{"formula": "(114)-oriented tetragonal lithium calcium silicate surface", "sg": "I-42m", "xc": "DFT (r2SCAN)", "surface energy σ [J/m2]": 1.3}
{"formula": "MgHgTe2", "sg": "I-42d", "case": "(110) surface", "xc": "DFT (r2SCAN)", "surface energy σ [J/m2]": 0.2}
{"formula": "(201)-oriented cubic LiPtZn₃ surface", "sg": "P2₁3", "xc": "DFT (r2SCAN)", "surface energy σ [J/m2]": 1.1}
{"formula": "(001)-oriented chalcopyrite zinc tin arsenide surface", "xc": "r2SCAN+rVV10", "surface energy σ [J/m2]": 0.9}
{"formula": "(10-13)-oriented trigonal Ir₃Si₂ surface", "sg": "P-3m1", "xc": "DFT (r2SCAN)", "surface energy σ [J/m2]": 2.4}
{"formula": "(010)-oriented orthorhombic RaSbO₂Cl surface", "sg": "Cmcm", "xc": "r2SCAN+rVV10", "surface energy σ [J/m2]": 0.5}
{"formula": "(12-34)-oriented trigonal Sc₃Cu₂Ga surface", "sg": "P-3m1", "xc": "DFT (r2SCAN)", "surface energy σ [J/m2]": 1.5}
{"formula": "(110)-oriented tetragonal Ba₃Nb₅O₁₅ surface", "sg": "P4/mbm", "xc": "DFT (r2SCAN)", "surface energy σ [J/m2]": 1.0}